Simulation summary

We ran a constant relaxation time in r2SCAN with spin-orbit coupling on Hg1 S2 W1 (P-3m1) (temperature: 300, doping: 20) and found that its Seebeck coefficient with 10²⁰ electrons per cm³ at 300 K from the bands alone is -257 μV/K and its Seebeck coefficient with 10²⁰ holes per cm³ at 300 K from the bands alone is 170 μV/K.

We ran Boltzmann transport at a constant relaxation time (r2SCAN's bands fitted to HSE06's, with spin-orbit coupling) on Ac2BiO2 (Cmce) (temperature: 300, bands: hse06, doping: 20) and found that its Seebeck coefficient with 10²⁰ electrons per cm³ at 300 K from the bands alone is -207 μV/K, its conductivity mass with 10²⁰ electrons per cm³ at 300 K is 0.62 mₑ, its complexity factor with 10²⁰ electrons per cm³ at 300 K is 6.7, its peak power factor with electrons at 300 K for 10 fs is 20.6 μW/(cm K²), its peak power factor with electrons at 300 K for 10 fs along the best axis is 33.9 μW/(cm K²) and its ratio of the best axis's peak power factor with electrons at 300 K to the worst axis's at that doping is 18.7.

We ran Boltzmann transport at a constant relaxation time (r2SCAN's bands fitted to HSE06's, with spin-orbit coupling) on Hf2TeSe2S (P2/m) (temperature: 300, bands: hse06, doping: 20) and found that its Seebeck coefficient with 10²⁰ electrons per cm³ at 300 K from the bands alone is -121 μV/K, its conductivity mass with 10²⁰ electrons per cm³ at 300 K is 0.54 mₑ, its complexity factor with 10²⁰ electrons per cm³ at 300 K is 2.4, its peak power factor with electrons at 300 K for 10 fs is 14.1 μW/(cm K²), its peak power factor with electrons at 300 K for 10 fs along the best axis is 36.2 μW/(cm K²) and its ratio of the best axis's peak power factor with electrons at 300 K to the worst axis's at that doping is 65.9.